{"formula": "monoclinic Sc2ZrS", "sg": "C2/m", "xc": "r²SCAN+D3(BJ)", "atomic volume [A^3/atom]": 21.0}
{"formula": "trigonal UBi2O6(10-11) surface", "sg": "P-3m1", "case": "film thickness 9.5 Å", "xc": "PBEsol", "electron affinity [eV]": 4.57}